With DFT-HSE06, we obtain for the (100) Ba6Au2Al surface [Fmmm] (5.7 Å film) a calculated energy band gap of 0.0 eV.
Calculations on the (110) CsAlSe2 surface [Ama2] (13.8 Å film) with r²SCAN+D4 yield a calculated energy band gap of 2.9 eV.
With HSE03+SOC, we obtain for the (10-10) CaTaN2 surface [R-3m] (5.4 Å film) a calculated energy band gap of 0.0 eV.
With DFT-HSE06, we obtain for InAl4N4Sb [I-4] a calculated energy band gap of 1.9 eV.